First-principles data

hexagonal CoSn [P6/mmm], 1/3[2-1-10](01-10) slip, d = 1.51 Å between the atomic planes on either side of the cut by r²SCAN (remark: not checked against measurements; an electronic state is unsure; a lower, probably false magnetic state was set aside) -> unstable stacking fault energy γ_usf with relaxation only normal to the slip plane 1418 mJ/m², fractional slip displacement at the energy maximum, relaxed only along the plane normal 0.48